Simulation summary

With r2SCAN+rVV10 with HSE06 band edges, we obtain for a film of CsCl-type VTc (110) on trigonal TiS2 (0001) (remark: this method failed a lab check: a barrier's change between two metals on one substrate) a Schottky barrier Φn of 0.239 eV and a Schottky barrier Φp of 0.375 eV.
With r2SCAN with HSE06 band edges, we obtain for Nb on InAs(110) (remark: this method failed a lab check: a barrier's change between two contacts on one III–V crystal; this method failed a lab check: a barrier's change between two nitrides or other such compounds on Si or Ge) a Schottky barrier Φn of -0.317 eV and a Schottky barrier Φp of 0.566 eV.
With r2SCAN+rVV10 with HSE06 band edges, we obtain for a film of face-centered cubic Au (100) on kesterite-type Cu2ZnGeTe4 (001) (remark: this method failed a lab check: a barrier's change between two metals on one substrate) a Schottky barrier Φn of 0.225 eV and a Schottky barrier Φp of 0.164 eV.
Calculations on a film of MAX-phase Ti2GaN (0001) on orthorhombic OsAs2 (010) with r2SCAN+rVV10 with HSE06 band edges (remark: this method failed a lab check: a barrier's change between two metals on one substrate) yield a Schottky barrier Φn of 0.0880 eV and a Schottky barrier Φp of 1.17 eV.
With r2SCAN with HSE06 band edges, we obtain for Sc3Si5 on Ga2AsSb(110) (remark: this method failed a lab check: a barrier's change between two contacts on one III–V crystal; this method failed a lab check: a barrier's change between two nitrides or other such compounds on Si or Ge) a Schottky barrier Φn of 0.0411 eV and a Schottky barrier Φp of 0.370 eV.
With r2SCAN+rVV10 with HSE06 band edges, we obtain for Pb (001) deposited on B-type pentoxide-structured Ta2O5 (100) a Schottky barrier Φn of 0.413 eV.
Calculations on a film of tetragonal YB4 (100) on orthorhombic RuGa2 (001) with r2SCAN+rVV10 with HSE06 band edges (remark: this method failed a lab check: a barrier's change between two metals on one substrate) yield a Schottky barrier Φn of 0.806 eV and a Schottky barrier Φp of -0.216 eV.
With r2SCAN+rVV10 with HSE06 band edges, we obtain for a film of cubic TiN (100) on half-Heusler NbFeSb (100) (remark: this method failed a lab check: a barrier's change between two metals on one substrate) a Schottky barrier Φn of 0.479 eV and a Schottky barrier Φp of 0.777 eV.
Calculations on a film of monoclinic MoO2 (100) on monoclinic Ca3V2O8 (100), fit 2 with r2SCAN+rVV10 with HSE06 band edges (remark: this method failed a lab check: a barrier's change between two metals on one substrate) yield a Schottky barrier Φn of 0.625 eV and a Schottky barrier Φp of 4.38 eV.
With r2SCAN+rVV10 with HSE06 band edges, we obtain for Fm-3m Al(111) on P-3m1 SnS2(0001) (remark: this method failed a lab check: a barrier's change between two metals on one substrate) a Schottky barrier Φn of 1.16 eV and a Schottky barrier Φp of 1.12 eV.
Calculations on a film of 3C-Ag (111) on orthorhombic Ag3AsS4 (010) with r2SCAN+rVV10 with HSE06 band edges (remark: this method failed a lab check: a barrier's change between two metals on one substrate) yield a Schottky barrier Φn of 0.479 eV and a Schottky barrier Φp of 1.11 eV.
Calculations on a film of trigonal Ta2C (10-10) on ferroelectric orthorhombic HfO2 (100) with r2SCAN+rVV10 with HSE06 band edges (remark: this method failed a lab check: a barrier's change between two metals on one substrate) yield a Schottky barrier Φn of 1.08 eV and a Schottky barrier Φp of 4.96 eV.